Computed values

Task: estimate the PET-OMat-S (machine-learned potential) result for the (11-20) surface of Hf2ZrNbN3 (R3m) (6.3 Å film).
Answer: surface energy 1.87 J/m2